DFT results

Task: estimate the r2SCAN+rVV10 result for the reaction C2H5S* → C2H4 + SH* at a full inhibitor layer of diethyl sulfide (bound by Et2S → C2H5S* + C2H5*; 2.6 per nm²) on bare Mo(110) (1.54 nm² cell) (remark: the reference surface relaxed to a lower form; the saddle may be that of another motion).
Answer: lower bound on ν_imag of the transition state 856 1/cm

Task: estimate the ωB97M-V//r2SCAN+rVV10 with a CCSD(T) cluster correction result for the reaction CH3* + H* → CH4(g) (recombinative desorption) at the two atoms of one dimer (Si-CH3 and Ge-H) on otherwise H-covered Si(001)-2×1 (2.36 nm² cell) (remark: r2SCAN+rVV10 missed its lab check on barriers; a higher saddle may lie on the way; other bonds change too; the surface rearranged as it relaxed).
Answer: forward reaction barrier, Ea,fwd 2.83 eV and reverse barrier height with respect to the products in their adsorbed state 1.32 eV

Q: What does transition-state theory on optB88-vdW//r2SCAN+rVV10 give for the reaction MoCp2H2 → MoH(C5H5)2* + H* (MoCp2H2 = bis(cyclopentadienyl)dihydridomolybdenum) on clean (0001) facet of Co (surface cell area 0.84 nm², p = 10 Pa) (remark: r2SCAN+rVV10 missed its lab check on sticking probabilities; crowded by its periodic images; the adsorbed molecule has a nearly broken bond)?
A: The Ea(from adsorbed state, 250 °C) in the Arrhenius rate law is 0.41 eV and the log10 of the rate constant from the adsorbed state in s⁻¹ at 250 °C is 8.9.

Task: estimate the r2SCAN+rVV10 result for a Cl atom (bonded to Al and 2 Ru of the surface; one of 2 alike) of reacted Cl2 (split into 2 × Cl (on Al and Ru)) on bare RuAl(110) (coverage 1.00 per nm²) (remark: other products may be lower).
Answer: d(Cl–Al_surf) 2.38 Å, shortest adsorbate–surface Cl–Ru distance 2.46 Å, longest Cl–Ru bond length to the surface 2.51 Å and vertical distance above the highest heavy atom of the adsorbate-free surface 1.9 Å

Task: estimate the r2SCAN ΔSCF on HSE06 geometries result for a Si atom (bonded to 4 O at 1.57 to 1.77 Å; 2.1 Å from the defect's centre; 5.9 Å into the amorphous SiO2 from the interface) at an O vacancy (charge +2; 4.4 Å into the amorphous SiO2 from the interface) in a stack of amorphous SiO2 on amorphous InGaZnO4 (model 2) (remark: atoms' shifts narrowly missed their lab check; one small model of the interface; not converged with the cell's size; a final state kept from drawing electrons into an empty level; the frozen core made Si's shifts 12% too large in test molecules).
Answer: Si 2p core-level shift with respect to the mean binding energy in the interior of a-SiO2 without the defect 2.43 eV

Task: estimate the ωB97M(2)//PBE0-D3(BJ) result for the gas-phase reaction Pb(NMe2)2 → PbH(NMe2) + MeN=CH2 (remark: not checked against measurements).
Answer: ΔH(298 K) of reaction 108.9 kJ/mol

Task: estimate the r2SCAN+rVV10//rev-vdW-DF2 result for the decomposition of adsorbed Al(N(CH3)2)(Me-amd) to adsorbed Al(Me-amd) and adsorbed N(CH3)2 on the Al/Ir-terminated (110) surface of IrAl (Me-amd: N,N'-dimethylacetamidinate) (remark: this method puts whole depositions too far uphill).
Answer: reaction energy for separately adsorbed reactants and products 0.27 eV

Q: What does CCSD(T)//ωB97X-D3(BJ) give for the gas-phase dissociative electron attachment e⁻ + SnMe2(NH2) → SnMe(NH2)⁻ + CH3 (remark: not checked against measurements)?
A: The thermodynamic threshold energy at 0 K is 0.83 eV.

Q: What does PBEsol with a finer k-mesh on r2SCAN+rVV10 geometries give for a shorted capacitor of polar (Pca21) Hf0.5Zr0.5O2 (001) between Mo(110) electrodes (8 cation planes thick, ordered alloy, bcc Mo strained to fit the film, abrupt single-domain model, polarization counted from cubic fluorite, with 1 O added for each outermost cation at its top interface, polarized away from the top interface) (remark: not checked against measurements; includes any change in the interface's reconstruction)?
A: The formation energy of the O-rich interface from the stoichiometric one, referenced to O2 at 0 K without correction is -3.79 eV per O added.

Q: What does BEEF-vdW on rescaled rev-vdW-DF2 geometries give for P in place of one Ni atom 0.5 Å below the Ni/Si-terminated NiSi(111) surface (axes b < a < c, P relaxes off the site) (remark: the same calculation in rev-vdW-DF2 missed its lab check on pure metals)?
A: The energy to replace one nickel atom with phosphorus, referred to gaseous PH3 less 3/2 H2 and to ferromagnetic solid nickel is 0.47 eV and the impurity segregation energy, E(this site) − E(same site type 4.0 Å deep) is -1.91 eV.

Task: estimate the HSE06 on r2SCAN geometries result for an In atom (bonded to 6 O; 3.79 Å from the defect) at an O vacancy (charge +2; the missing O was bonded to 1 In and 3 Zn; nearest metals Zn at 1.9 Å, Zn at 2.1 Å, In at 2.6 Å, Zn at 2.9 Å and Ga at 3.3 Å) in amorphous InGaZnO4 generated with a cooling rate of 270 K/ps (remark: such values missed their lab check, which had only other elements; a learned potential made the glass; includes a lasting rearrangement of the glass; the sign means little, as η is near 1).
Answer: indium-115 quadrupolar coupling C_Q 216 MHz

Q: What does rev-vdW-DF2 give for splitting of Al(CH3)2Cl* into Al(CH3)Cl* + CH3* on the mixed aluminum/cobalt-terminated CoAl(110) surface (remark: this method puts whole depositions too far uphill)?
A: The reaction energy for separately adsorbed reactants and products is -0.60 eV.

Task: estimate the rev-vdW-DF2 result for the Langmuir–Hinshelwood step cyclo[CH(O)CH2CH2CHCHCH2CH2CH](a) + O(a) → cyclo[C(O)CH2CH2CHCHCH2CH2CH](a) + OH(a) over Cu(111).
Answer: breaking C-H bond distance at the TS 1.28 Å, r(H···O) of the newly forming bond in the transition structure 1.36 Å, abs(ν_imag) at the TS, rigid slab 1326 1/cm, Bader charge on the adsorbate in the transition state (net) -1.33 e and zero-point energy correction to the forward activation energy -0.19 eV

Task: estimate the HSE06 on r2SCAN geometries result for R3m InGaZnO4 with 11.1% of the In atoms replaced by Hf (1.4×10²¹ cm⁻³) (host crystal with unmixed Ga and Zn layers at its undoped r2SCAN lattice constants, regularly spaced neutral dopants on sites with mirror symmetry only, without spin-orbit effects) (remark: not checked against measurements).
Answer: calculated EC − EV of the undoped host 2.995 eV

Task: estimate the rev-vdW-DF2 result for RhCl2_ads + H_ads → RhCl_ads + HCl_ads over MnP-type RhSi(011) with Si termination (cell axes b < a < c) (remark: this method puts whole depositions too far uphill).
Answer: reaction energy for separately adsorbed reactants and products 0.89 eV

Task: estimate the HSE06 + Boltzmann transport with a constant relaxation time result for AlCNb2 MAX phase (P63/mmc) (r2SCAN-relaxed structure) (remark: the same calculation in r2SCAN missed its lab check on Hall coefficients for a constant mean free path; so anisotropic that a polycrystal's value can lie far from the mean).
Answer: low-field ordinary Hall constant at 295 K for a field applied along the a direction (positive if hole-like) -4.40 ×10⁻¹⁰ m³/C, low-field ordinary Hall coeff. (295 K, B ∥ c, n-type negative) -0.293 ×10⁻¹⁰ m³/C and directional mean of the ordinary Hall coefficient for ωcτ ≪ 1 at 295 K (RH < 0 for electrons) -3.03 ×10⁻¹⁰ m³/C